{"formula": "TiSnPtS6", "sg": "Cm, no. 8", "case": "2D slab, 1-layer slab", "xc": "r2SCAN+SOC", "remark": "doubtful", "electron effective mass m* [m_0]": 0.62}
{"formula": "Ti3GaC(101) slab", "sg": "P4/mbm, no. 127", "case": "11.8 Å slab", "xc": "HSE06", "computed bandgap energy [eV]": 0.00}
{"formula": "Mn2TiS4", "sg": "Cm", "case": "(010) surface, 6.4 Å film", "xc": "HSE06", "remark": "doubtful", "conduction band minimum below the vacuum level [eV]": 5.09}
{"formula": "AgTl2VCl6", "case": "thin (10-10)-oriented layer, around 12 Å in thickness, indices relative to the ordered structure's axes, outermost Cl exchanged for F", "xc": "PBEsol", "work function [eV]": 4.46}
{"formula": "Ag2Cu", "sg": "P4/nmm, no. 129", "case": "point defect Pt_{Ag} (13-fold site), site fraction 1/16", "xc": "r2SCAN+SOC", "average DOS within approximately ±0.4 eV of the Fermi level [states/eV per atom]": 0.277}
{"formula": "keithconnite (Pd20Te7)", "case": "point defect I_{Te} (12-fold site), site fraction 1/14", "xc": "PET-OMat-S (machine-learned potential)", "ΔE_sub [eV]": 1.27}
{"formula": "orthorhombic tungsten(VI) oxide", "sg": "Pbcn, no. 60", "xc": "r2SCAN", "ΔHf [eV atom⁻¹]": -2.31, "measured": "WO3 (yellow, P21/c): formation enthalpy -200.8 kcal/mol (298 K)"}
{"formula": "Mg3YZn3(0001) slab", "sg": "P63/m, no. 176", "case": "11.4 Å slab", "xc": "LDA", "computed bandgap energy [eV]": 0.00}
{"formula": "Sc4GeS3(100) slab", "sg": "I4/mmm, no. 139", "case": "10.5 Å slab", "xc": "HSE06", "remark": "doubtful: it includes the strain energy of another functional's geometry", "specific surface energy [J/m2]": 0.63}
{"formula": "hafnium germanate(100) slab", "sg": "P4/nbm, no. 125", "case": "12.7 Å slab", "xc": "TASK", "conduction band minimum below the vacuum level [eV]": 2.53}
{"formula": "MgPbSSe", "sg": "P-6m2, no. 187", "case": "point defect P_{S} (next to 6 Mg), site fraction 1/8", "xc": "r2SCAN", "ΔE_sub [eV]": 2.78}
{"formula": "Y5Ir2", "sg": "P-1, no. 2", "case": "point defect Pd_{Ir}, site fraction 1/8", "xc": "BEEF-vdW", "remark": "doubtful: it includes the strain energy of another functional's geometry", "ΔE_sub [eV]": 0.47}
{"formula": "Ag2Cu3", "sg": "P42/m, no. 84", "case": "point defect Cd_{Cu} (next to 6 Ag and 6 Cu), site fraction 1/18", "xc": "PBEsol", "average DOS within approximately ±0.4 eV of the Fermi level [states/eV per atom]": 0.288}
{"formula": "Y3LuS3O4", "sg": "Amm2, no. 38", "xc": "MACE-MPA-0 (machine-learned potential)", "bulk modulus K [GPa]": 95}
{"formula": "Sc3MoN4", "sg": "P2/c, no. 13", "case": "point defect B_{N} (next to 1 Mo and 5 Sc), site fraction 1/16", "xc": "HSE06", "average DOS within approximately ±0.4 eV of the Fermi level [states/eV per atom]": 0.145}
{"formula": "AgCu2PS4", "sg": "Pmn21, no. 31", "case": "point defect Co_{Ag}, site fraction 1/4", "xc": "vdW-DF2", "remark": "doubtful: it includes the strain energy of another functional's geometry", "ΔE_sub [eV]": 0.46}